Simulation summary

When V_O with added S near the a-HfO2/a-In2O3 interface (0.6 Å from interface 1 on the amorphous In2O3 side) is calculated with HSE06 (remark: one site in one model; one charge is only metastable; the glass itself may hold the carrier; includes a wider rearrangement of the stack; this method missed its lab check), the thermodynamic charge-state transition energy (+2/+1) measured from the valence band top of amorphous In2O3 is 2.69 eV.